{"formula": "Pt11In5", "sg": "P2/m", "case": "(014) surface", "xc": "r2SCAN meta-GGA", "work function Φ [eV]": 4.88}
{"formula": "OsLa2", "sg": "Pnma", "case": "(110) surface", "xc": "r2SCAN meta-GGA", "work function Φ [eV]": 2.69}
{"formula": "Sn2Mg5Sr", "sg": "Immm", "case": "(130) surface", "xc": "r2SCAN meta-GGA", "work function Φ [eV]": 3.61}
{"formula": "InPt", "sg": "C2/m", "case": "(40-1) surface", "xc": "r2SCAN meta-GGA", "work function Φ [eV]": 4.33}
{"formula": "Fe4Ta4Si7", "sg": "I4/mmm", "case": "(310) surface", "xc": "r2SCAN meta-GGA", "work function Φ [eV]": 4.63}
{"formula": "CuAuSn", "sg": "I4/mmm", "case": "(110) surface", "xc": "r2SCAN meta-GGA", "work function Φ [eV]": 4.48}
{"formula": "CuPtY", "sg": "Cmcm", "case": "(011) surface", "xc": "r2SCAN meta-GGA", "work function Φ [eV]": 3.38}
{"formula": "In2Ir", "sg": "Fm-3m", "case": "(111) surface", "xc": "r2SCAN meta-GGA", "work function Φ [eV]": 4.25}
{"formula": "orthorhombic calcium ferrate(IV)", "case": "(100) surface", "xc": "r2SCAN meta-GGA", "work function Φ [eV]": 5.80}
{"formula": "Ru2TiHf", "sg": "P4/mmm", "case": "(114) surface", "xc": "r2SCAN meta-GGA", "work function Φ [eV]": 3.57}
{"formula": "PtMn3", "sg": "P6_3/mmc", "case": "(10-10) surface", "xc": "r2SCAN meta-GGA", "work function Φ [eV]": 4.26}
{"formula": "Ga2PtPdLa", "sg": "P4/nmm", "case": "(112) surface", "xc": "r2SCAN meta-GGA", "work function Φ [eV]": 3.76}
{"formula": "dinickel boride", "sg": "I4/mcm", "case": "(332) surface, spin-unpolarized", "xc": "r2SCAN meta-GGA", "work function Φ [eV]": 5.06}
{"formula": "MoVHf", "sg": "Imma", "case": "(110) surface", "xc": "r2SCAN meta-GGA", "work function Φ [eV]": 3.67}
{"formula": "CrFe3", "sg": "Pm-3m", "case": "(111) surface", "xc": "r2SCAN meta-GGA", "work function Φ [eV]": 4.97}
{"formula": "RbAlP", "sg": "P-3m1", "case": "(01-14) surface", "xc": "r2SCAN meta-GGA", "work function Φ [eV]": 2.16}